Computed values

Within LDA, YTaBr3Cl5 in P1 is found to have a mixing energy relative to YTaCl8 and YTaBr8 in the P2 structure of -2.234 meV atom⁻¹. triclinic YTaBr7Cl in P1 was studied in PBE+D3(BJ), where its mixing energy relative to YTaCl8 and YTaBr8 in the P2 structure equals 0.403 meV atom⁻¹.